gaseous RuF3Cl⁻, quartet, anion of: chlorotrifluororuthenium by ωB97X-D3(BJ) → maximum F-Ru-F angle 178 degrees
OH⁻-induced rupture of the Ge–Ge bond in the model SiGe cluster GeH(SiH3)2-GeH3 in water, explicit solvation by 3 extra waters, 1 molar etchant, direct channel, not via an adduct by ωB97M-V/C-PCM//B3LYP-D4 (remark: this method missed its lab check) → Gibbs free energy of the reactant complex relative to the separated reactants at 25 °C 46.7 kJ/mol, first-step activation free energy measured from the separated reactants (Ge–O formation with Ge–Ge scission and H transfer, 25 °C) 83.4 kJ/mol, free energy at 25 °C of the bond-cleaved intermediate with a new group on the centre, relative to the isolated reactants 75.9 kJ/mol, relative Gibbs energy of TS2 (hydrogen transfer, 25 °C, separated reactants as zero) 105.9 kJ/mol, ΔG_PC relative to isolated reactants (T = 25 °C) 53.4 kJ/mol
gas-phase dissociation Zr(MeCp)2Me(OMe)⁻ → Zr(MeCp)2Me + OCH3⁻ by ωB97M-V//ωB97X-D3(BJ) (remark: not checked against measurements; the ion is at best metastable) → dissociation energy (T = 0 K) 2.83 eV
subsurface chlorine occupying an interstitial position in Si-terminated C54-type TiSi2(111), axes a < b < c, 1.5 Cl atoms/nm², most stable site 2.15 to 4.3 Å deep by rev-vdW-DF2 (remark: the clean surface is partly reconstructed; metastable, as a structure with a displaced host atom lies over 1 eV lower) → Δz of Cl from the topmost clean-surface atoms (positive outward) -2.96 Å, Cl–Si NN distance 2.32 Å, Cl–Ti NN distance 2.39 Å, Bader effective charge of Cl -0.96 e
amorphous HfO2 with 6.7×10¹⁴ F atoms/cm², ligand transfer F* + HCOOH → HCOO* + HF, which hands HCOO to a top Hf atom (originally bonded to 5 F and 1 O), A = 1.19 nm² per surface cell by HSE06-D3(BJ)//r2SCAN+rVV10 (remark: r2SCAN+rVV10 missed its lab check on barriers; a lower path may exist; one patch of a glass that a learned potential made; the barrier may be largely the molecule's release from another site; the surface is metastable, as it has a lower form) → reaction barrier with respect to the adsorbed reactant 1.22 eV, E_TS relative to the separated reactants -0.22 eV, energy barrier of the back reaction from the adsorbed products 0.49 eV, effective activation energy E_a,eff (largest uphill climb from any state to a later one, desorption included) 1.29 eV
step from cyclo[C(CH)CHCHCHCHCH]* and O* (initial state) to cyclo[C(C)CHCHCHCHCH]* and OH* (final state) on the Mo(110) facet by harmonic transition-state theory on optB88-vdW//rev-vdW-DF2 (remark: the same calculation in rev-vdW-DF2 missed its lab check on barriers) → log10 of the site-normalized forward rate constant in s⁻¹ at unit coverages, 200 °C -0.6, log10 of the site-normalized forward rate constant in s⁻¹ at unit coverages, 300 °C 1.8, log10 of the site-normalized forward rate constant in s⁻¹ at unit coverages, 400 °C 3.5, log10 of the reverse reaction rate per site in s⁻¹ at unit coverages and 300 °C 9.4
diamond cubic silicon [Fd-3m], B(Si)-C(i) complex, charge +1, atom: Si with 1 C at 2.05 Å, 3 Si at 2.35 to 2.40 Å and 1 B at 2.65 Å, 2.0 Å from the defect by PBEsol ΔSCF on r2SCAN geometries (remark: such values missed their lab check; one k-point can split like atoms by about 0.3 eV; the frozen core may make Si's shifts 10 to 20% too large) → Si 2p XPS chemical shift relative to the defect-free host 1.03 eV
wet-etch step in which aqueous OH⁻ and N(CH3)4⁺ together break the Si-O bond of the SiO2 model SiF3-OSiH3, 3 extra explicit H2O, [preassociated etchant] = 1 M, associative mechanism by ωB97M-V/C-PCM//B3LYP-D4 (remark: this method missed its lab check) → Gibbs free energy of the fourth transition state (Si-O bond cleavage) relative to the separated reactants at 25 °C -31.6 kJ/mol, ΔG_PC relative to isolated reactants (T = 25 °C) -86.5 kJ/mol
the gas-phase protolysis Hf(CH3O)4 + HCl → Hf(CH3O)3Cl + CH3OH by ωB97M-V//ωB97X-D3(BJ) (remark: this method missed its lab check on transition metals' reaction enthalpies) → ΔH_rxn at 298 K -36.2 kJ/mol, Δ_rG(100 °C, 1 bar) -43.5 kJ/mol, Δ_rG(200 °C, 1 bar) -46.4 kJ/mol, Δ_rG(300 °C, 1 bar) -49.4 kJ/mol, Δ_rG(400 °C, 1 bar) -52.4 kJ/mol
As in place of one Si atom 2.1 Å below the Sc-terminated ScSi(010) surface, axes c < a < b by r2SCAN+rVV10 on rescaled rev-vdW-DF2 geometries (remark: the same calculation in rev-vdW-DF2 missed its lab check on pure metals) → substitutional incorporation energy (As source: gaseous AsH3 minus 3/2 H2, Si sink: crystalline Si) -1.04 eV, energy of segregation from the corresponding site 5.4 Å deep to this site (negative if favorable) 0.00 eV
aqueous-phase silicon–nitrogen bond cleavage by H3PO4 in hydrogen-rich nitride or polysilazane modeled as the SiH2(NH2)–NHSiH3 cluster, 3 additional explicit water molecules, 1 M etchant, associative mechanism by r2SCAN-D4/SMD//B3LYP-D4 (remark: this method missed its lab check; probably overstates the barrier, as another protonated group would leave first; ωB97M-V's Si-N barriers are far below those from measured etch rates) → Gibbs free energy barrier at 25 °C (largest rise from the reactants or any preceding minimum) 28.8 kJ/mol, log10 of the Eyring rate constant per bond (s⁻¹) at 25 °C and 1 M etchant 7.7
Sr–Rh pair (neutral atoms, isolated), classical trajectories on the repulsive branch of the lowest potential curve found, at the stated c.m. energy by scalar-relativistic CCSD(T) (remark: not checked against measurements; less sure, as one determinant describes the pair poorly) → momentum-transfer cross section at 100 eV 4.54 Å², momentum-transfer cross section at 300 eV 3.01 Å², momentum-transfer cross section at 1000 eV 1.73 Å², momentum-transfer cross section at 3000 eV 0.901 Å²
gaseous RuH(CO)3, name: tricarbonylhydridoruthenium by ωB97M-V//ωB97X-D3(BJ) → ground-state spin multiplicity (2S + 1) 2
non-crystalline In–Ga–Zn oxide with [In]:[Ga]:[Zn] = 2:2:1, Zn atom (bonded to 5 O at 1.97 to 2.18 Å), pristine, quenched model 8 by DFT-r2SCAN (remark: such values missed their lab check; a learned potential made the glass) → ⁶⁷Zn C_Q 20.4 MHz, electric field gradient asymmetry parameter 0.60
the reaction WO2F* → WOF* + O* on W(110) by rev-vdW-DF2 (remark: this method missed its lab check) → E_TS − E_IS, with the adsorbed reactant as initial state 0.09 eV
gas-phase reaction Ti(NMe2)3(OiPr) → Ti(NMe2)3(OH) + propene by CCSD(T)//PBE0-D3(BJ) (remark: not checked against measurements) → enthalpy of reaction at 298 K 72.9 kJ/mol
thermal ALD of Al3Sc on Al/Sc-terminated Al3Sc(111) from ScCp2Cl, then AlI3, then H2, doses: 10 Pa for 2 s then 100 Pa for 10 s then 100 Pa for 10 s, with 5 s purges by a mean-field microkinetic model on optB88-vdW//rev-vdW-DF2 (worse than guessing on published processes) (remark: this model missed its lab check; the model has no sink for the precursor's carbon, so any that stays limits growth; etching, with solid C favoured; that may be false, as this functional puts deposition too far uphill; the amount may depend on the film's assumed reach) → net growth per cycle of aluminum at a deposition temperature of 400 °C -11 atoms/nm², net growth per cycle of scandium at a deposition temperature of 400 °C -3.8 atoms/nm²
N/Ni(100) with 1.0 N atoms nm⁻² adsorbed on the originally clean surface, A = 0.96 nm² per surface cell by r2SCAN+rVV10 (remark: its electronic state is in doubt) → initial-state mean Bader charge of the surface nickel atoms that go on to bond 1 added N -0.01 e, mean QTAIM (Bader) atomic charge of surface Ni in the modified surface, 1 added N attached 0.20 e, mean Ni–Ni back-bond length before modification, for back bonds that stay intact, surface Ni bonded to 1 of the added N 2.432 Å, mean interatomic distance along intact Ni–Ni back bonds in the modified surface, for surface Ni binding 1 added N 2.470 Å
As DB with three Ga back bonds near the HfO2/(110) GaAs interface, 0.9 Å into the GaAs from interface 1, the upper (110) face of GaAs against HfO2, Fermi level at the VBM of GaAs, against H2 molecules by DFT-HSE06 (remark: one site in one model; not checked against measurements) → E^f (q = -1), H-passivated site as reference 0.13 eV
O migration toward the interior of CoAl at its Al/Co-terminated (110) facet, 1.5 O nm⁻², initial state: lowest-energy site ≤ 2.15 Å deep, final state: lowest-energy site 2.15–4.3 Å deep by RPBE on rescaled rev-vdW-DF2 geometries (remark: not checked against measurements) → zero-point-exclusive overall barrier height 0.67 eV
gaseous Ti(MeCp)Cl3⁺, doublet, cation of: trichloro(methylcyclopentadienyl)titanium by ωB97X-D3(BJ) → lowest Hirshfeld atomic spin density among the Cl atoms 0.01, maximum Hirshfeld atomic spin population for Cl 0.11
reaction IrCp(CO)2* → IrCp(CO)* + CO* on Ir(211) by harmonic transition-state theory on RPBE//rev-vdW-DF2 (remark: it probably has a faster way to split) → log10 of the reverse reaction rate per site in s⁻¹ at unit coverages and 300 °C 4.7, reactive sticking coefficient at 300 °C (log10) 0.0
surface reaction CH2C(O)CHC(CH2)O_ads → CH2C(O)CHC(CH)O_ads + H_ads on Rh(111) with 6.0 × 10¹⁴ cm⁻² of preadsorbed O, lateral cell area: 1.01 nm² by harmonic transition-state theory on optB88-vdW//rev-vdW-DF2 (remark: the same calculation in rev-vdW-DF2 missed its lab check on clean surfaces' barriers) → lg(k_fwd/s⁻¹) at 200 °C 0.4, lg(k_fwd/s⁻¹) at 300 °C 2.8, lg(k_fwd/s⁻¹) at 400 °C 4.4, log10 of the reverse reaction rate per site in s⁻¹ at unit coverages and 300 °C 10.4
bond cleavage in adsorbed CH2CH yielding C2H2* + H* on the Mo/Si termination of tetragonal MoSi2(110) by RPBE//rev-vdW-DF2 → E_TS − E_IS, with the adsorbed reactant as initial state 0.41 eV